First-principles data

Crystal; Space group; Method; Result
LiAg4Cl7; Cm, No. 8; DFT-r2SCAN; volume per atom 22.5 Å3/atom
Ta5Mn; P4/mmm; DFT-r2SCAN; "Ta 5d partial density of states at the Fermi level per eV per Ta atom 0.71; Mn 3d partial density of states at the Fermi level per eV per Mn atom 0.49"
ordered TlBr0.25Cl0.75; Pmmm, No. 47; r²SCAN+rVV10 shifted to the HSE06 gap; "refractive index extrapolated to infinite wavelength 2.32; high-frequency relative permittivity 5.38; real refractive index (589 nm) 2.46; zero-frequency electronic birefringence Δn(0) 0.001; birefringence Δn at 589 nm 0.005; optical absorption edge at 1 μm⁻¹ (direct transitions only) 2.65 eV"
C18H18N2O; P-1, No. 2; r²SCAN+rVV10; calculated smallest direct band-gap energy E_g,dir 2.69 eV
Zn8TeSe7; F-43m; r²SCAN with spin–orbit coupling; r2SCAN gap with SOC 1.44 eV
V2Ir3Al; P4/mmm; DFT-r2SCAN; "plasma frequency 4.05 eV; root-mean-square Fermi velocity 3.93 ×10⁵ m/s; product of resistivity and mean free path 14.7 ×10⁻¹⁶ Ω m²; minimum plasma frequency 4.02 eV; maximum plasma frequency 4.06 eV; best-axis ρλ 13.9 ×10⁻¹⁶ Ω m²"
Cs4KMn3Br12; Im-3m, No. 229; DFT-HSE06; calculated band gap in one spin channel 4.69 eV
CuMnSnTe3; P21/m, No. 11; r²SCAN+rVV10; heat of formation -0.27 eV atom⁻¹
C8H9BrF3NO; P1, No. 1; r²SCAN+rVV10; "effective mass of electrons (13° from the normal to the a–c plane) 1.3 m_e; effective mass of electrons along the crystallographic a axis 7.9 m_e"
Sr4Au; Pm-3m, No. 221; DFT-r2SCAN; main component V_zz of the EFG tensor at Au 0.00 ×10²¹ V/m²
Ba2Cu2PaSe5; C2/m, No. 12; r²SCAN+rVV10; "electron DOS effective mass 0.66 m_e; conduction-band effective DOS at room temperature 1.3e+19 per cm³; energy of the next same-spin conduction band above the lowest conduction band 0.45 eV; effective mass of holes 28 m_e; valence band DOS mass 18 m_e; valence band effective density of states N_v at room temperature 1.9e+21 per cm³"
Ca2YPt3; Cmmm, No. 65; DFT-r2SCAN; "stiffness coefficient c11 138 GPa; stiffness coefficient c12 60.5 GPa; stiffness coefficient c13 60.7 GPa; stiffness coefficient c22 133 GPa; stiffness coefficient c23 60.2 GPa; stiffness coefficient c33 130 GPa"
Cu7Zn3; C2/m, No. 12; DFT-r2SCAN; "unscreened intraband plasma energy 9.00 eV; minimum unscreened plasma energy over polarizations 8.90 eV; lowest plasmon frequency 10.51 eV; −ε′/ε″ (633 nm) 5.4; opaque-surface solar absorptance α_sol 16 %; T_vis of a 10 nm film 53 %"
BaAu2Bi2; P21/m; r²SCAN+rVV10; volume per atom 28.3 Å3/atom
NiS2O6; R3, No. 146; r²SCAN+U+rVV10; heat of formation -1.25 eV atom⁻¹
Rb3H2I; P-3m1, No. 164; r²SCAN+rVV10; heat of formation -0.72 eV atom⁻¹
K2LiZnBr5; Cmc21; r²SCAN+rVV10; "effective hole mass parallel to a 0.76 m_e; m_h* along c 21 m_e"
Cr2MoSiO6; P1, No. 1; r²SCAN+U shifted to the HSE06 gap; "calculated absorption onset relative to the band gap 0.29 eV; optical absorption edge at 10 μm⁻¹ (direct transitions only) 2.85 eV; α_dir(589 nm) 0.00 per μm; photovoltaic efficiency limit of a 0.5 μm film from direct optical transitions 11.0 %"
Y2AtCl2; C2/m, No. 12; r²SCAN+rVV10; conduction-band effective mass 1.60 m_e
RhPdSn4; P4/mmm; DFT-r2SCAN; volume per atom 21.9 Å3/atom
La3Pd2AgIn3; P-62m, No. 189; DFT-r2SCAN; "CIE 1976 lightness 79; color coordinate a* -1; CIELAB yellow-blue coordinate b* 8; CIELAB chroma C* 8"
K2MgPu2Se6; C2/m, No. 12; r²SCAN+rVV10; "valence band effective density of states N_v at room temperature 8.1e+19 per cm³; splitting between the top valence band and the next same-spin band 0.21 eV; energy separation between the spin-up and spin-down valence-band maxima 0.49 eV"
Sr4AgAu3; Pmm2, No. 25; DFT-r2SCAN; "spectral reflectance R(λ) at 450 nm 45 %; spectral reflectance R(λ) at 550 nm 46 %; spectral reflectance R(λ) at 633 nm 58 %; spectral reflectance R(λ) at 650 nm 59 %"
NbRuSi; Ima2, No. 46; DFT-r2SCAN; "CIE 1976 lightness 80; color coordinate a* 0.00; CIELAB yellow-blue coordinate b* 2; CIELAB chroma C* 2"
Ba3Sr2Ca7; P2/m, No. 10; DFT-r2SCAN; volume per atom 51.5 Å3/atom
K6O(PO4)Cl; F-43m, No. 216; DFT-r2SCAN; calculated VBM–CBM gap 2.38 eV
KCr(SO4)2; P-3, No. 147; r²SCAN+U; m_n* parallel to the (001) plane 37 m_e
Ca4Pt; Cmce, No. 64; r²SCAN+rVV10; "Ca 3d partial density of states at the Fermi level per eV per Ca atom 0.44; Pt 5d partial density of states at the Fermi level per eV per Pt atom 0.038"
DyAg2In; Fm-3m, No. 225; DFT-r2SCAN; "real part of the dielectric function at 633 nm 0.90; optical dielectric constant (imaginary part, 633 nm) 22"
Ba3Ta2O8; R-3m; DFT-r2SCAN; "electron DOS effective mass 0.45 m_e; conduction-band effective DOS at room temperature 7.7e+18 per cm³; gap to the next-higher conduction band 0.51 eV; effective mass of holes 4.4 m_e; valence band DOS mass 14 m_e; valence band effective density of states N_v at room temperature 1.4e+21 per cm³"
RbBePuSe3; P21/m, No. 11; r²SCAN+rVV10; "hole effective mass along b 1.5 m_e; m_h* along [101] 12 m_e"
BiSbOS2; P4/nmm, No. 129; DFT-r2SCAN; r2SCAN-calculated gap in the absence of spin-orbit effects 0.32 eV